Computed values

formula	case	theory	remark	reacting W-S distance at the transition state [Å]	reacting W-Cl distance at the transition state (shorter of two) [Å]	reacting W-Cl distance at the transition state (longer of two) [Å]
bare W(110)	reaction [C4H9S]* + WCl5 → Cl* + [C4H9S]WCl4 at a full inhibitor layer of butanethiol (bound by BuSH → C4H9S* + ½ H2; 6.1 per nm²), 1.48 nm² cell	r²SCAN+rVV10	an inhibitor lifts off the surface, over an unknown barrier; includes a rearrangement of the surface	2.28	2.77	3.36